DFT (r2SCAN) run on Mn3Nb2Zr (space group #123) finished: Re(ε) at 633 nm = -0.09, imaginary part of the relative permittivity at 633 nm = 18
hybrid DFT (HSE06) run on Co5NiTe8 (space group #216) finished: calculated energy gap = 0.0 eV
DFT (r2SCAN) run on Ba2Zn4SnSi3 (space group P4mm) finished: average Bader volume of Ba = 25.3 Å3, average Bader volume of Zn = 17.2 Å3, average Bader volume of Sn = 28.5 Å3, average Bader volume of Si = 23.3 Å3
DFT (r2SCAN) run on Al4IrRhSr2 (space group #38) finished: elastic shear modulus = 37.7 GPa, E = 94.2 GPa, Poisson ratio = 0.25, volumetric mass density = 5.42 g/cm3, bulk modulus = 59.8 GPa, universal anisotropy index A^U = 0.92
DFT (r2SCAN) run on GaCu4Ni4 (space group #139) finished: electric field gradient (EFG) Vzz at nickel nuclei = 1.51 ×10²¹ V/m², ηQ(Ni) = 0.26, magnitude of the Ni quadrupole coupling constant = 5.92 MHz, position of the highest-frequency peak in the nickel NQR spectrum = 2.99 MHz, electric field gradient (EFG) Vzz at copper nuclei = -2.08 ×10²¹ V/m², ηQ(Cu) = 0.72
DFT (r2SCAN) run on BiB2O5H (space group #144) finished: average Bader volume of Bi = 17.6 Å3, average Bader volume of H = 1.8 Å3, average Bader volume of B = 1.2 Å3, average Bader volume of O = 12.9 Å3
DFT (r2SCAN) run on V2EuK3O8 (space group #11) finished: VB effective density of states at 300 K = 4.1e+20 per cm³, energy offset ΔE to the next same-spin valence band = 0.00 eV, ΔE to VB top of opposite spin = 0.23 eV
DFT (r2SCAN) run on MgCrPaO6 (space group C2) finished: m*_DOS (electrons) = 2.2 m_0, effective conduction band density of states (300 K) = 8.5e+19 per cm³, splitting between the lowest CB and the next like-spin CB = 0.17 eV, energy separation to the opposite-spin conduction band minimum = 0.90 eV, hole mass = 3.5 m_0, hole density-of-states effective mass = 3.5 m_0
DFT (r2SCAN) run on Ba2MgGa (space group Cmcm) finished: total magnetic moment per atom = 0.1 μB per atom
DFT (r2SCAN) run on CaCdSi2O6 (space group P-1) finished: average partial charge on calcium by Bader partitioning = 1.64 e, average partial charge on cadmium by Bader partitioning = 1.39 e, average partial charge on silicon by Bader partitioning = 3.32 e, average partial charge on oxygen by Bader partitioning = -1.61 e
hybrid DFT (HSE06) run on lutetium niobate (LuNbO4) (space group #13) finished: calculated energy gap = 5.0 eV
DFT (r2SCAN) run on Cr8MoV2 (space group #12) finished: vanadium 3d occupation number per atom = 3.9, mean energy of the filled vanadium 3d states measured from the Fermi level = -1.39 eV, molybdenum 4d occupation number per atom = 5.3, mean energy of the filled molybdenum 4d states measured from the Fermi level = -2.57 eV, chromium 3d occupation number per atom = 5.1, mean energy of the filled chromium 3d states measured from the Fermi level = -1.98 eV